First-principles data

Compound & System & Functional & Remark & Formation energy ΔEf with respect to 0.5 TiO2 + 0.5 SnO2, both in the rutile structure [meV per formula unit] \\
\hline
a (101) superlattice of rutile TiO2 and SnO2 & 1 and 1 cation planes in turn, stress-free & HSE06 on r²SCAN+rVV10 geometries & not checked against measurements & 114.2 \\
rutile TiO2 with 4 Sn for Ti in 8 formula units & one quasi-random cell, stress-free & HSE06 on r²SCAN+rVV10 geometries & not checked against measurements & 81.2 \\